DFT results

Task: estimate the DFT (LDA) result for a neutral Mn-on-Pt antisite (next to 1 Mn and 11 Pt) in MnPt8 (I4/mmm) (27-atom cell).
Answer: density of states N(E) averaged over approximately EF ± 0.4 eV 1.155 states/eV per atom, spin polarization near the Fermi level 29.94 % and maximum local spin moment 3.553 μB

Task: estimate the DFT (r2SCAN) result for ordered ScTe0.5Se0.5 (P-6m2).
Answer: density of states N(E) averaged over approximately EF ± 0.4 eV 0.706 states/eV per atom

Task: estimate the DFT-PBEsol result for B_{Te} in NiAs-type ScTe (P63/mmc) (12.5% B substitution).
Answer: density of states N(E) averaged over approximately EF ± 0.4 eV 0.593 states/eV per atom

Q: What does SevenNet-l3i5 (machine-learned potential) give for W_{Zr} in MgZr2As2 (P4/mbm) (1-in-12 replacement)?
A: The substitution energy E_sub is 2.59 eV.

Q: What does hybrid DFT (HSE06) give for Cd substituting for Ga (8-fold site) in Ti4VGa3 (I4/mmm) (1 in 12) (remark: doubtful: it includes the strain energy of another functional's geometry)?
A: The substitution energy E_sub is 1.94 eV.

Task: estimate the PET-OMat-S (machine-learned potential) result for MgCdPbHgSe4 (I-4).
Answer: bulk modulus 39 GPa

Q: What does DFT (r2SCAN) give for Pt_{Ni} in beta-NiC2O4 (1-in-4 replacement) (remark: not the ground state)?
A: The lattice parameter a is 5.215 Å, the b-axis length is 5.816 Å, the unit-cell parameter c is 5.910 Å and the change in average atomic volume is 14.96 %.

Task: estimate the optPBE-vdW result for neutral V_{Ba} (site 2 of 2) in Ba3HfFe2O9 (P-3m1) (simulation box of 30 atoms).
Answer: total spin magnetic moment of the cell 14 μB and maximum local spin moment 2.985 μB

Q: What does hybrid DFT (HSE06) give for the Hf2CuZn6 (0001) surface (P-3m1) (11.1 Å thin film) (remark: doubtful: it includes the strain energy of another functional's geometry)?
A: The surface formation energy is 1.16 J m⁻².

Q: What does DFT (r2SCAN) give for MgCd2Se3 (C2/m)?
A: The calculated smallest direct gap is 0.544 eV.

Task: estimate the hybrid DFT (HSE06) result for neutral V_{O} (next to 1 Hf and 2 Sn) in HfSnO4 (Pmmm) (simulation box of 24 atoms).
Answer: calculated largest energy gap near the Fermi level 1.655 eV and calculated energy of the lowest unoccupied state relative to the highest occupied state 1.655 eV

Task: estimate the optB88-vdW result for a nanosheet of TaSSe (remark: doubtful).
Answer: work function Φ 5.97 eV

Q: What does DFT (r2SCAN) give for Y2IrNi (Fm-3m)?
A: The ΔEf is -0.65 eV atom⁻¹.

Q: What does DFT (r2SCAN) give for Se_{S} (site 2 of 7) in TiSn3S7Te (P3m1) (1-in-21 replacement) (remark: doubtful: it includes the strain energy of another functional's geometry)?
A: The substitution energy E_sub is 0.17 eV.

Q: What does hybrid DFT (HSE06) give for Zn3S2Te (Imm2)?
A: The calculated largest energy gap near the Fermi level is 2.092 eV and the calculated energy of the lowest unoccupied state relative to the highest occupied state is 2.092 eV.

Task: estimate the DFT (LDA) result for the (10-11) surface of EuCd2Sb2 (P-3m1) (10.7 Å film) (remark: doubtful: it includes the strain energy of another functional's geometry).
Answer: surface formation energy 0.44 J m⁻²